First-principles data

alpha-aluminum oxide (space group R-3c), Hf substitutional on Al complexed with a C substitutional on O, lowest-energy configuration for each charge state
functional: HSE06
remark: the supercell may bias an open shell's anisotropy; not checked against measurements
lowest principal elastic dipole moment at charge 0 (positive sign: defect expands the lattice): 19.5 eV
intermediate eigenvalue of the elastic dipole tensor in charge state 0 (positive for lattice expansion): 25.6 eV
maximum eigenvalue of the elastic dipole tensor Pij for q = 0 (positive = expansive): 29.5 eV

monoclinic hafnia, Ta substitutional on Hf complexed with a Sr substitutional on Hf, lowest-energy configuration for each charge state
functional: DD-r2SCAN
remark: the supercell may bias an open shell's anisotropy; not checked against measurements
P_min (q = -2, EF at VBM), lowest principal value of the elastic dipole tensor Pij (P > 0 for expansion): 11.1 eV
middle principal elastic dipole moment at charge -2, Fermi level at VBM (sign convention: positive expands the crystal): 15.4 eV
elastic dipole tensor, max. principal value (q = -2, EF at VBM, > 0 for expansion): 24.6 eV